Task: estimate the MACE-MPA-0 (machine-learned potential) result for α-WSi2(001) (11.7-Å-thick slab).
Answer: surface energy 2.2 J/m²